{"compound": "W2SrBa2O9", "space_group": "R-3m, #166", "method": "MACE-MPA-0+D3(BJ) (machine-learned potential)", "bulk modulus [GPa]": 103}